DFT results

* Ca2LaNi (space group P4mm): HISS density of states within about 0.2 eV of the Fermi level 0.694 states/eV per atom, mean Fermi velocity 3.528 10⁵ m/s
* Ta5W3 (space group Cmmm): HSEsol density of states within about 0.2 eV of the Fermi level 0.795 states/eV per atom
* Nb5Pd (space group Cmmm), (010) in-plane biaxial strain of +2%: optPBE-vdW density of states within about 0.2 eV of the Fermi level 0.920 states/eV per atom, energy relative to the unstrained cell 9.643 meV/atom, mean in-plane stress, positive in tension 4.669 GPa
* Cu5Ga (space group Cmmm), (001) in-plane biaxial strain of -1%: rVV10 density of states within about 0.2 eV of the Fermi level 0.306 states/eV per atom